Ir substituted at the Hf position in non-crystalline Hf$_{41}$Si$_{11}$N$_{48}$, averaged over sites by r²SCAN (remark: not checked against measurements; a learned potential made the glass; some hops don't start from their lowest state; sites were chosen for an easy hop of the host's atom) => barrier to hop into a neighbouring Hf vacancy 1.02 eV